Computed values

amorphous SiO2 with 4.1 OH/nm², reaction O-[C6H15Si]* + MoCl5 → O-MoCl4* + [C6H15Si]Cl at a full inhibitor layer of (tert-butyl)(dimethylamino)dimethylsilane (bound by SiMe2(tBu)(NMe2) + H* → SiC6H15* + C2H7N; 2.1 per nm²), less one molecule per cell,, lateral cell area 1.45 nm², under 10 Pa of gas / transition-state theory on r²SCAN+rVV10 (remark: not checked against measurements; one patch of a glass that a learned potential made; the slab has a lower form; with estimated vibrations) / log10 of the net rate per site in s⁻¹, ignoring competing reactions (250 °C): -11.4 / log10 of the net rate per site in s⁻¹, ignoring competing reactions (400 °C): -9.1 / log10 of the net rate per site in s⁻¹, ignoring competing reactions (550 °C): -7.5